Within HSE, Cs2TlAlCl6 (space group Fm-3m, no. 225) (-1.5% (111) biaxial strain) is found to have a calculated energy band gap of 4.80 eV.
Within HSE, CsRb3Cd4O2S4 (space group P1, no. 1) is found to have a calculated energy band gap of 2.77 eV.
Within GGA-PBEsol, Y4BiTe3 (space group Pmmm, no. 47) is found to have a calculated energy band gap of 0.00 eV.
Mg4NiPdGe2 (space group P-6m2, no. 187) (at the lattice parameters of Mg4PtPdGe2) was studied in GGA-PBEsol, where its calculated energy band gap equals 0.00 eV.
Within HSE06+D3(BJ), BrI (space group P6_3/mmc, no. 194) is found to have a calculated energy band gap of 0.00 eV.
W3MoS2Se4Te2 (space group P3m1, no. 156) was studied in HSE06+D3(BJ) (remark: doubtful), where its calculated energy band gap equals 0.33 eV.
TiAg2Al (space group Fm-3m, no. 225) (at the lattice parameters of TiCu2Al) was studied in r²SCAN, where its calculated energy band gap equals 0.00 eV.
β-CoB4O7 (spin-unpolarized) was studied in MS-B86bl, where its calculated energy band gap equals 0.00 eV.
Within rSCAN, SrTa7O9 (space group P4/mmm, no. 123) is found to have a calculated energy band gap of 0.00 eV.
NiVO4 (space group C2/m, no. 12) was studied in AM05, where its calculated energy band gap equals 0.00 eV.
ZnMn2TiO6 (space group R3, no. 146) (+1.5% (0001) biaxial strain, out-of-plane dimension fixed) was studied in revPBE0, where its calculated energy band gap equals 3.42 eV.
BeZn2Se2Te (space group P3m1) (+0.75% biaxial strain in the (10-10) plane) was studied in HSE, where its calculated energy band gap equals 1.57 eV.